Simulation summary

PBEsol ΔSCF on r2SCAN+rVV10 geometries gives a surface Zn atom (bonded to 3 O, and to C of the adsorbate; 1.0 Å below the adsorbate-free surface's top heavy atom) beside reacted GaEt3 (split into C4H10Ga (on O) and C2H5 (on Zn)) on hydroxylated wurtzite ZnO(0001) (5.6 bridging OH/nm²) (coverage 0.92 × 10¹⁴ cm⁻²) (remark: its lab check passed, but had no case like this; the slab has an unscreened polarization field; the slab's own field lowers the top's lines by roughly 0.2 eV against the substrate's; other products may be lower) a core-level Zn 2p3/2 binding-energy shift (relative to the substrate's own line) of -0.12 eV.